Simulation summary

Formula & Space group & System & observed & Functional & Remark & Surface energy [J/m²] \\
\hline
(150)-oriented Sn2In3Au3Pt2Zr5 surface & #44 & - & - & DFT-r2SCAN & may be polar & 1.78 \\
(10-10)-oriented ZnCuS2 surface & #156 & - & - & DFT-r2SCAN & - & 0.52 \\
(01-18)-oriented AgGe2SbTe4 surface & #160 & - & - & r2SCAN+rVV10 & - & 0.41 \\
(110)-oriented GaAu surface & #62 & - & - & DFT-PBEsol & - & 0.94 \\
(100)-oriented IrSiSe surface & #14 & - & - & DFT-r2SCAN & - & 0.78 \\
(11-20)-oriented RuSi3B4C3 surface & #156 & - & - & DFT-r2SCAN & - & 2.36 \\
coesite (silicon(IV) oxide) & #15 & (13-1) surface & SiO2 (amorphous, fused silica): mean surface energy 0.3 J/m² (approximate, solid-vapour) & DFT-r2SCAN & - & 2.09 \\
(110)-oriented Be2CoFe surface & #139 & - & - & DFT-r2SCAN & - & 2.55 \\
(110)-oriented Fe2SrO4 surface & #14 & - & - & DFT-r2SCAN & may be polar & 1.07 \\
(013)-oriented Ni3CoFeGd surface & #38 & - & - & DFT-r2SCAN & - & 1.97 \\
(110)-oriented W3V surface & #223 & - & - & DFT-r2SCAN & - & 3.52 \\
(100)-oriented CrMnSe2 surface & #12 & - & - & DFT-r2SCAN & - & 0.37 \\
(001)-oriented Ga2Hg3Ag2S2Cl6 surface & #2 & - & - & DFT-r2SCAN & - & 0.14 \\
(01-18)-oriented Ga2Ni4MnHf surface & #166 & - & - & DFT-r2SCAN & - & 1.69 \\
(010)-oriented Bi3BaO4TeI surface & #31 & - & - & DFT-r2SCAN & - & 0.28 \\
(10-1)-oriented Ge7Se surface & #10 & - & - & DFT-r2SCAN & - & 0.90 \\
(111)-oriented TcReB4 surface & #59 & - & - & DFT-r2SCAN & - & 3.64 \\
(321)-oriented Ru4Zr3Sc surface & #229 & - & - & DFT-r2SCAN & - & 2.51 \\
(11-20)-oriented Al6CoSi2 surface & #189 & no spin & - & DFT-r2SCAN & - & 1.25 \\
(102)-oriented Pt2SeS surface & #115 & - & - & DFT-r2SCAN & may be polar & 0.95 \\
CsRb3Hf4Ge3O16 & P1 & (100) surface & - & DFT-r2SCAN & may be polar & 0.60 \\
(40-1)-oriented α-diarsenic tritelluride surface & #12 & - & - & r2SCAN+rVV10 & - & 0.28 \\
(001)-oriented HfBa2Te4 surface & #55 & - & - & r2SCAN+rVV10 & - & 0.40 \\
(111)-oriented Al2BeSe4 surface & #227 & - & - & DFT-r2SCAN & - & 0.30 \\